Cu2MgSiTeSe3 [Cm], compare: mixture; BEEF-vdW against the same mixture relaxed again; formation energy from competing phases (BEEF-vdW): 51 meV atom⁻¹
wurtzite-derived Mg2SbN3 [Cmc2_1], compare: mixture; BEEF-vdW against the same mixture relaxed again; formation energy from competing phases (BEEF-vdW): 74 meV atom⁻¹